formula  system  theory  remark  reaction energy per H2O taken up by the bare film (negative if exothermic) [eV]
substrate-free ZrO2 film 6 cation layers thick, cut parallel to the (001) plane of the non-polar Pbcn crystal  indexed on a 5.0 × 5.6 × 5.2 Å cell, with 1 H2O taken up on each face per 28 Å² cell  r2SCAN on r2SCAN+rVV10 geometries  the same calculation in r2SCAN+rVV10 missed its lab check; the Pbcn crystal isn't quite a minimum; it may have no barrier to the lower form; rough, as the bare film leaves this phase; only metastable  -1.349
substrate-free HfO2 film with a thickness of 8 cation layers, cut parallel to the (101) plane of the polar Pca21 crystal  polar axis c, with 1 H2O taken up on each face per 36 Å² cell  r2SCAN on r2SCAN+rVV10 geometries  the same calculation in r2SCAN+rVV10 missed its lab check; includes the effect of the field from its faces' net charge; it may have no barrier to the lower form; only metastable  -2.454